First-principles data

We ran DFT-r2SCAN on Fe4CoPd2Ni (I4/mmm) (-1.2% biaxial strain in the (001) plane) and found that its density of states within about 0.2 eV of the Fermi energy is 0.815 states/eV per atom, its spin polarization near the Fermi level is -68.09 %, its maximum atom-resolved spin moment is 3.102 μ_B, its orbital moment m_orb of the most strongly magnetic element is 0.059 μ_B, its E_strain is 1.630 meV/atom and its average in-plane stress (tensile positive) is -1.870 GPa.
When YNiIn5 (P4/mmm, no. 123) is calculated with rSCAN, the density of states within about 0.2 eV of the Fermi energy is 0.434 states/eV per atom.
When Ta3Co2Cu (P4/mmm, no. 123) is calculated with DFT (LDA), the density of states within about 0.2 eV of the Fermi energy is 0.942 states/eV per atom.
We ran DFT-PBEsol on Ta2TiMoSi4 (Pmm2, no. 25) (+0.5% uniaxial strain along [010]) and found that its density of states within about 0.2 eV of the Fermi energy is 0.434 states/eV per atom, its E_strain is 0.200 meV/atom and its uniaxial stress (+ tensile, − compressive) is 0.994 GPa.